DFT results

compound; symmetry; functional; result
PbRuTeO6; P312; r²SCAN; valence-band separation Ev1 − Ev2 within the VBM spin channel 0.61 eV
cobalt vanadium oxide CoV3O8; P1, No. 1; r2SCAN+U; valence-band separation Ev1 − Ev2 within the VBM spin channel 1.05 eV
GdHAt2; P63/mmc, No. 194; r2SCAN+rVV10; valence-band separation Ev1 − Ev2 within the VBM spin channel 0.05 eV
Lu2NiGeO6; R-3, No. 148; r2SCAN+U; valence-band separation Ev1 − Ev2 within the VBM spin channel 0.04 eV
Ra2EuBiO6; C2/m; r²SCAN; valence-band separation Ev1 − Ev2 within the VBM spin channel 0.01 eV
Gd(SeO3)Cl; Pnma; r²SCAN; valence-band separation Ev1 − Ev2 within the VBM spin channel 0.01 eV
CoGaIO6; P-31c, No. 163; r²SCAN; valence-band separation Ev1 − Ev2 within the VBM spin channel 0.00 eV
strontium iron ruthenium oxide SrFeRuO6; P312, No. 149; r2SCAN+U; valence-band separation Ev1 − Ev2 within the VBM spin channel 0.46 eV
BaDy2CoO5; Pnma; r2SCAN+U; valence-band separation Ev1 − Ev2 within the VBM spin channel 0.00 eV
lithium manganese titanium oxide Li3Mn3Ti2O10; P-1, No. 2; r2SCAN+U; valence-band separation Ev1 − Ev2 within the VBM spin channel 0.24 eV
Cs3CrF6; C2/m; r2SCAN+U; "valence-band separation Ev1 − Ev2 within the VBM spin channel 0.00 eV; separation of the valence-band edges of the two spin channels 2.23 eV"
MnCr2GeSe6; R3, No. 146; r²SCAN; valence-band separation Ev1 − Ev2 within the VBM spin channel 0.00 eV
radium technetium oxide Ra3Tc2O8; R-3m, No. 166; r²SCAN; valence-band separation Ev1 − Ev2 within the VBM spin channel 0.00 eV
rubidium radium nickel fluoride RbRa2Ni2F9; R3m, No. 160; r2SCAN+U; "valence-band separation Ev1 − Ev2 within the VBM spin channel 0.00 eV; separation of the valence-band edges of the two spin channels 0.05 eV"
magnesium manganese selenide MgMnSe2; P-4m2, No. 115; r2SCAN+rVV10; valence-band separation Ev1 − Ev2 within the VBM spin channel 0.00 eV
CaMn8O16; Pc; r2SCAN+U; valence-band separation Ev1 − Ev2 within the VBM spin channel 0.00 eV